Simulation summary

formula & space group & functional & result \\
\hline
Hf$_8$C$_5$N$_3$ & R$\bar{3}$m & r²SCAN & ⟨V$_{Bader}$⟩(Hf) 11.0 Å^3; ⟨V$_{Bader}$⟩(C) 13.7 Å^3; ⟨V$_{Bader}$⟩(N) 12.7 Å^3 \\
LiLa$_3$GeS$_7$ & P6$_3$ & r²SCAN & energy separation ΔE to the next valence band 0.04 eV \\
C$_{14}$H$_{12}$CdO$_8$S & P2/c & r²SCAN+rVV10 & elastic stiffness constant C$_{46}$ 1.4 GPa \\
Sc2AgAu4Al & R-3m & r²SCAN & per-atom electron population of the occupied Sc(3d) states 1.9; band center ε_3d − E$_F$ of occupied Sc states -2.70 eV; per-atom electron population of the occupied Ag(4d) states 9.8; band center ε_4d − E$_F$ of occupied Ag states -4.79 eV; per-atom electron population of the occupied Au(5d) states 9.6; band center ε_5d − E$_F$ of occupied Au states -5.16 eV \\